SevenNet-l3i5+D3(BJ) (machine-learned potential) gives PbSnBr₆ [No. 149] a VRH shear modulus G of 3.12 GPa, a Young's modulus (Voigt–Reuss–Hill average) of 8.50 GPa, an elastic stiffness c11 of 17.34 GPa, an elastic stiffness c12 of 10.55 GPa, an elastic stiffness c13 of 4.48 GPa and an elastic stiffness c33 of 19.50 GPa. PBE0@PBE predicts that Ga₄TeSe₂S [No. 156] (on the lattice of Al4TeSe2S) has a calculated Eg (direct) of 1.648 eV.